According to r²SCAN, AlGa₂MgSr (I-4m2, no. 119) has an elastic constant (C11) of 107 GPa, an elastic constant (C12) of 28.6 GPa, an elastic constant (C13) of 25.7 GPa, an elastic constant (C33) of 114 GPa, an elastic constant (C44) of 53.4 GPa and an elastic constant (C66) of 41.8 GPa.
According to r²SCAN, normal spinel SnMg₂O₄ has a bulk over shear modulus of 2.16, a longitudinal sound speed of 7.23 km/s, a transverse sound speed of 3.87 km/s, a mean sound speed of 4.32 km/s, a Debye temperature of 574 K and a minimum lattice thermal conductivity of 1.7 W/(m K). In the lab, it shows a longitudinal speed of sound of 6.83 km/s (spinel, polycrystal) and a transverse speed of sound of 3.91 km/s (spinel, polycrystal).
According to r2SCAN with spin–orbit coupling, HgAgLiCl₄ (Imma, no. 74) has a valence spin splitting of 0.00 meV, a valence spin splitting coefficient α of 0.00 eV Å, a conduction spin splitting of 0.00 meV and a conduction spin splitting coefficient α of 0.00 eV Å.
According to r²SCAN, WMgB₄ (Immm, no. 71) has a states at Fermi level with spin-orbit coupling of 0.17 per eV per atom and a cohesive energy with spin-orbit coupling of 5.96 eV/atom.
At the r2SCAN+rVV10 level, SrThP2 (R-3m) shows an energy above hull of 0.0 meV/atom, a cohesive energy of 5.47 eV/atom, a density of 5.77 g/cm³ and a formation energy with spin-orbit coupling of -1.627 eV/atom.
According to r2SCAN+rVV10, BiLaSr (I4/mmm, no. 139) has an energy of formation of -0.94 eV per atom.
According to r2SCAN+rVV10, Pb₂Rb₂Te₂S (C2/m, no. 12) has a mean Bader charge (Rb) of 0.80 e, a mean Bader charge (Pb) of 0.72 e, a mean Bader charge (Te) of -0.92 e and a mean Bader charge (S) of -1.20 e.
According to r2SCAN+rVV10, Rb2NaLiSe2 (Ibam) has a distance to the next valence band of 0.00 eV.